| compound | case | method | remark | lower bound on log10 of the ratio of the uptake rate on H-terminated Ge to that on SiO$_2$ at 400 °C | lower bound on log10 of the ratio of the uptake rate on H-terminated Ge to that on SiO$_2$ at 500 °C | lower bound on log10 of the ratio of the uptake rate on H-terminated Ge to that on SiO$_2$ at 600 °C | log10 uptake rate ratio (H-terminated Ge/SiO$_2$, 400 °C, upper bound) | log10 uptake rate ratio (H-terminated Ge/SiO$_2$, 500 °C, upper bound) | log10 uptake rate ratio (H-terminated Ge/SiO$_2$, 600 °C, upper bound) |
|---|---|---|---|---|---|---|---|---|---|
| Ge(100)-(2×1), with one H on each dimer atom versus amorphous SiO2 with 4.1 OH per nm² | initial uptake of SiCl4 with no inhibitor, precursor at 10 Pa | transition-state theory on ωB97M-V//r²SCAN+rVV10 (no better than guessing on published processes) | r2SCAN+rVV10 missed its lab check on sticking probabilities; first steps on ideal surfaces, not a film's selectivity; one patch of a glass that a learned potential made; the limits are for a further step that takes 1 s or no time; the reference surface relaxed to a lower form; the slab has a lower form; this approach missed its lab check on selectivity | -7.0 | -5.9 | -5.1 | -4.5 | -3.8 | -3.2 |